* phosphosilicate glass with one P to eight Si (modelled as Si32P4O74), one Ar atom, at one cell's bottleneck, in a ring of 9 Si and 9 O atoms, centred 1.56 Å from the nearest atom of the undisturbed glass, closest contact Ar to O 2.63 Å: r²SCAN+rVV10 (remark: the glass is a bond-switching model) hop distance over the barrier 3.8 angstrom, max net atomic shift over the hop (glass atoms only) 1.6 angstrom, single-hop migration barrier from the shallower site (coarser settings) 0.70 eV, Em of that single hop from its lower-energy site (coarser settings) 1.23 eV
* CH3C* dissociation to CH2C* + H* on the IrAl(110) surface exposing both Al and Ir: rev-vdW-DF2 (remark: this method missed its lab check) activation energy from the adsorbed reactant 0.82 eV
* gas-phase ion-pair formation e⁻ + ZnHPh → ZnH⁺ + Ph⁻ + e⁻: B2GP-PLYP-D3(BJ)//ωB97X-D3(BJ) (remark: not checked against measurements) thermochemical threshold at 0 K 10.38 eV
* an O vacancy in a stack of amorphous SiO2 between TaN(001) electrodes with 4.0 more O per nm², 3.9 Å from the electrode's outer plane at interface 1, in the amorphous SiO2, at a site bonded to 2 Si, 8.0×10¹³ per cm²: HSE (remark: one site in one model; only its sign was checked against measurements) shift of the metal/oxide barrier for electrons (positive toward higher effective work function) 0.06 eV
* wurtzite AlN (P6_3mc, no. 186), aluminum monovacancy paired with beryllium incorporated on the aluminum sublattice, net spin 0 μB at charge 0 and 1 μB at charge -1: DD-r²SCAN (remark: the spin is unsure; may be a broken-symmetry spin state; such values missed their lab check) PL FWHM (0 K, electron capture, initial charge 0) 0.42 eV, free-to-bound emission linewidth at 0 K (hole capture in charge state -1) 0.57 eV
* ZnInGaO4 (R3m), Ba on Zn's site: DD-RSH-CAM 0–0 transition energy for electron capture starting from charge state +1 3.06 eV, lattice relaxation energy for electron capture by the +1 charge state 1.26 eV, ⟨ħω⟩ (e⁻ capture, initial q = +1) 43 meV, lower bound on the electron–phonon coupling strength (Huang–Rhys S) for electron capture at defect charge +1 29.1, classical electron capture barrier for charge state +1 0.64 eV, emission peak energy for radiative electron capture in charge state +1 1.80 eV
* non-crystalline In–Ga–Zn oxide with [In]:[Ga]:[Zn] = 1:4:1, O atom (neighbours Ga at 1.92 Å (which has 4 O), In at 2.15 Å (5 O), Ga at 2.18 Å (5 O), In at 2.19 Å (5 O); 2.5 Å from the defect) at an O vacancy (charge +2; the missing O was bonded to 1 In and 2 Ga; nearest metals In at 2.2 Å, Ga at 2.7 Å, Ga at 2.8 Å, In at 3.3 Å and Ga at 3.5 Å): HSE06 on r²SCAN geometries (remark: such values missed their lab check; a learned potential made the glass; the sign means little, as η is near 1) C_Q (e²qQ/h) of ¹⁷O -3.69 MHz, η (EFG) 0.92
* beta-Ga2O3, barium incorporated on the gallium sublattice, on the 4i site with 4 O neighbours at a mean 1.85 Å: r²SCAN with HSE06 band edges + a polaron self-interaction correction (remark: the host's gap may be too narrow; the carriers probably lie mostly on the host's atoms; this method missed its lab check) (+2/0) level relative to the valence band maximum 1.52 eV, (+2/0) level's depth below the conduction band minimum 2.67 eV, (0/-1) level relative to the valence band maximum 1.80 eV, (0/-1) level's depth below the conduction band minimum 2.40 eV